Hf4CN2 in C2/m | DFT (r2SCAN) | computed band gap: 0.0 eV
ZrI3 in Pmmn | hybrid DFT (HSE06) | computed band gap: 0.8 eV
CH2B3N3 in Pmm2 | DD-RSH-CAM | computed band gap: 7.1 eV
BaCrFeO8Rb2 in R3m, No. 160 | r²SCAN+U | computed band gap: 2.1 eV
Al3Ge10P3 in Pmm2, No. 25 | hybrid DFT (HSE06) | computed band gap: 0.8 eV
kesterite Cu2S4SiZn in I-4, No. 82 | an optimally tuned hybrid with spin-orbit coupling | computed band gap: 3.2 eV; vs measured: Cu2S4SiZn (orthorhombic, wurtzite-derived, Pmn21): band gap 2.94 eV
BiSbAsTe3SI in R3m | hybrid DFT (HSE06) (remark: without spin-orbit coupling) | computed band gap: 0.8 eV
BO3W in P63/m, No. 176 | r²SCAN+U | computed band gap: 3.9 eV
BeGa2N4Sn in I-42m, No. 121 | hybrid DFT (HSE06) | computed band gap: 2.7 eV
AgAlHgMgO4 in P2/m, No. 10 | hybrid DFT (HSE06) | computed band gap: 2.4 eV
BaK2Mo2O8 in R-3m, No. 166, start: HSE06 | GW (G0W0 from HSE06) | computed band gap: 7.6 eV
Be3SiAs2Te2 in Cmm2 | hybrid DFT (HSE06) | computed band gap: 1.0 eV